Simulation summary

crystal, system, functional, remark, number of broken back bonds in the cell
"Br-covered Rh(111) at a coverage of 12.1 Br atoms/nm², starting from the clean surface", 0.75 nm² cell, r2SCAN+rVV10, "a rebuilt layer, which a real surface needn't reach; r2SCAN+rVV10's magnetism here may be an artefact", 9